Calculated properties

Pb5Si7 (P3m1); r²SCAN; crystal density: 6.054 g cm⁻³; average nearest-neighbour interatomic distance: 2.541 Å; lattice constant a: 4.016 Å; unit-cell edge length c: 24.20 Å; mean Pb-site bond distance (CN = 4): 3.053 Å